Computed values

A neutral Ru vacancy in RuIr$_6$Ga [No. 123] (32-atom cell, μ$_i$ = μ$_i$(pure element)) was studied in r2SCAN+D3(BJ)+SOC, where its formation enthalpy equals 2.75 eV. Within hybrid DFT (HSE06), the ScAg$_2$InO$_4$ (10$\bar{1}$0) surface [No. 164] (thickness t = 14.0 Å) is found to have an E$_{surf}$ of 0.71 J/m^2. The (100) surface of NiIn2 [Fddd] (7.9 Å film) was studied in DFT (r2SCAN), where its average nearest-neighbor distance equals 2.569 Å, its film thickness t from the outermost nuclear positions equals 6.565 Å and its minimum nearest-neighbour distance equals 2.489 Å. A neutral Zr vacancy in ordered Zr$_{0.5}$Ti$_{0.5}$CuSi$_2$ [No. 99] (32-atom cell, μ$_i$ = μ$_i$(pure element)) was studied in hybrid DFT (HSE06) (remark: doubtful: it includes the strain energy of another functional's geometry), where its formation enthalpy equals 4.92 eV.